Q: What does r2SCAN meta-GGA give for an isolated 0.68 nm thick (110) slab of iridium (Ir) (Fm-3m) (5 layers of atoms, upper face decorated with ordered hydrogen adatoms at an areal density of 9.5 nm⁻²) (remark: magnetic here, unlike the bulk, perhaps spuriously)?
A: The z(H) − z(highest film atom) is 1.16 angstrom and the shortest H–Ir adsorbate–substrate distance is 1.79 angstrom.

Q: What does r2SCAN meta-GGA give for an isolated 1.14 nm thick (100) slab of rhodium metal (Rh) (Fm-3m) (6 layers of atoms, upper face decorated with ordered hydrogen adatoms at an areal density of 6.9 nm⁻²)?
A: The z(H) − z(highest film atom) is 1.13 angstrom and the shortest H–Rh adsorbate–substrate distance is 1.75 angstrom.

Q: What does r2SCAN meta-GGA give for an isolated 1.07 nm thick (001) slab of titanium disilicide (TiSi2) (Fddd) (slab of 5 atomic planes plus an ordered array of 5.1 hydrogen adatoms per nm² on the upper face, indexed with a shortest and c longest)?
A: The z(H) − z(highest film atom) is 1.15 angstrom, the shortest H–Si adsorbate–substrate distance is 1.66 angstrom and the shortest H–Ti adsorbate–substrate distance is 1.98 angstrom.

Task: estimate the r2SCAN meta-GGA result for an isolated 1.21 nm thick (110) slab of nickel monoaluminide (NiAl) (Pm-3m) (6 layers of atoms, upper face decorated with ordered hydrogen adatoms at an areal density of 8.6 nm⁻²).
Answer: z(H) − z(highest film atom) 0.90 angstrom and shortest H–Ni adsorbate–substrate distance 1.70 angstrom